Simulation summary

We ran GGA-PBE on lithium persulfide [P63/mmc, No. 194] and found that its electron band mass is 0.52 m_e. We ran GGA-PBE on Pb3GeSSeTe2 [Pmm2, No. 25] and found that its electron band mass is 0.15 m_e. When BaCa3Ti4O12 [Im-3m, No. 229] is calculated with PBEsol+U, the electron band mass is 0.60 m_e. When an ultrathin sheet of Cu2WS2Se2 [Fmm2, No. 42] (2-layer slab) is calculated with PBE+D3(BJ) (remark: doubtful: differences from other cells or methods may come from unequal k-meshes, smearings or other settings), the electron band mass is 1.00 m_e.